{"compound": "interstitial F at the Σ3 (112)[1-10] symmetric tilt grain boundary in CsCl-type NiAl", "system": "1.24 solute atoms per nm²", "method": "r2SCAN meta-GGA", "remark": "not checked against measurements", "segregation energy from the same sort of site in bulk NiAl (negative if bound) (most stable site) [eV]": -0.85}